Calculated properties

1. regular C-C bond with added 2 F near the interface of SiO2 on the polar faces of 4H-SiC (model 4), interface 1 (SiO₂ on the silicon face, (0001), of 4H-SiC), 1.1 Å into the 4H-SiC: r²SCAN (remark: one site in one model; a metastable level in HSE06; the passivant doesn't stay bonded at the defect; the defect moves or rebonds away from this site; the same calculation in HSE06 missed its lab check) (0/-1) charge transition level above the VBM of 4H-SiC 1.51 eV, (-1/-2) charge transition level above the VBM of 4H-SiC 1.22 eV
2. near-interface V_O at the 4H-SiC(0001)/Al₂O₃ interface, C-face (0001̄) 4H-SiC/a-Al₂O₃ interface 2, site 3.1 Å into the Al₂O₃, bonded to 3 Al: r²SCAN (remark: one site in one model; a lower structure may be missing; the same calculation in HSE06 missed its lab check) (+2/+1) charge transition level above the VBM of 4H-SiC 0.54 eV